First-principles data

When the elementary step CH$_{3}$C(O)NC* + * → CH$_{3}$CO* + CN* on Cu(111) is calculated with optB88-vdW//rev-vdW-DF2 (remark: the same calculation in rev-vdW-DF2 missed its lab check), the E$_{a}$ from the adsorbed reactant is 1.15 eV.
When the F-doped (10-12)[1-210] symmetric tilt grain boundary in hcp Ru (substituting for Ru, 1.46 solute atoms per nm²) is calculated with r2SCAN + Landauer transport (remark: this method missed its lab check on pure metals' clean boundaries; may not be converged), the increase in resistance-area product over the clean boundary is 0.063 fΩ m², the RA product is 0.606 fΩ m², the mean probability of electron backscattering at the interface is 51.4 % and the Landauer G/A is 0.8475 ×10¹⁵ S/m².
We ran r2SCAN+rVV10 on a freestanding (010)-oriented monoclinic Hf$_{0.5}$Zr$_{0.5}$O$_{2}$ (P21/c) thin film with a thickness of 6 cation layers (Hf and Zr in alternate planes, with 1 × (O added as a peroxide) on each face per 27 Å² cell) (remark: not checked against measurements) and found that its cation interlayer distance d_1,2, counted from the surface and averaged over the two sides of the slab is 2.380 angstrom, its cation interlayer distance d_2,3, counted from the surface and averaged over the two sides of the slab is 2.651 angstrom and its cation interlayer distance d_3,4, counted from the surface and averaged over the two sides of the slab is 2.587 angstrom.
When the metal atom (of those within 4 Å) whose 1s level changes most at interstitial H (charge +1) in amorphous In-Ga-Zn oxide (In:Ga:Zn = 2:1:2) is calculated with HSE06 ΔSCF on r2SCAN geometries (remark: not checked against measurements; a learned potential made the glass; without the cell's charged background, about 0.2 eV higher per unit of positive charge; some sites include a lasting rearrangement of the glass), the mean In 3d core-level binding-energy shift over 6 In sites (relative to the In mean in the defect-free film) is 0.24 eV, the In 3d BE shift vs. the defect-free film's In mean (lowest of 6 In sites) is -0.10 eV, the highest In 3d core-level shift among 6 In sites, relative to the mean In 3d binding energy of the defect-free film is 0.43 eV, the In 3d core-level shift (CLS) averaged over the 3 sites with 5 O as bonded neighbours and referenced to the mean In binding energy in the defect-free film is 0.37 eV and the In 3d core-level shift (CLS) averaged over the 3 sites with 6 O as bonded neighbours and referenced to the mean In binding energy in the defect-free film is 0.11 eV.
We ran r2SCAN on Cu at the coincidence interface of Ir(111) with O-terminated α-quartz SiO2(0001) (substituting on the most open Ir site, one solute atom per 0.83 nm², matched at 13:4 surface cells, rotated by 13.9°, SiO2 strained by -0.4% and -0.4%) (remark: not checked against measurements; an idealized interface, with no sites tried inside the SiO2; the partner has distorted) and found that its segregation energy relative to a substitutional site in bulk Ir (negative = favorable segregation) is -0.94 eV.
We ran CCSD(T)//ωB97X-D3(BJ) on gaseous SnF4 (name: tin tetrafluoride) (remark: not checked against measurements) and found that its vertical ionization energy is 15.66 eV, its adiabatic ionization energy is 14.36 eV, its vertical electron affinity (VEA) is 1.42 eV, its adiabatic electron affinity EA_ad is 2.32 eV and its vertical detachment energy (VDE) of the anion is 3.95 eV.
When the surface reaction Ta(NH$_{3}$)I$_{3}$(ads) → Ta(NH$_{2}$)(HI)I$_{2}$(ads) on N-terminated ε-TaN(10-11) is calculated with r2SCAN+rVV10//rev-vdW-DF2 (remark: the same calculation in rev-vdW-DF2 missed its lab check; only an estimate, as no saddle converged), the E$_{a}$ from the adsorbed reactant is 2.52 eV.
When the etch step (*C)3SiH + HF(g) + H2O(g) → (*C)3SiF + H2(g) + H2O(g) (HF replacing H, with H2O as the proton's relay) on 4H-SiC(0001) with a monolayer of H (one on each outermost Si atom) (0.98 nm² cell) is calculated with transition-state theory on RPBE//r2SCAN+rVV10 (remark: r2SCAN+rVV10 missed its lab check on barriers; on the hexagonally stacked one of this polytype's two terraces), the log₁₀ of the surface reaction rate constant k (s⁻¹) from the adsorbed state at 25 °C is -20.8 and the log₁₀ of the surface reaction rate constant k (s⁻¹) from the adsorbed state at 250 °C is -7.6.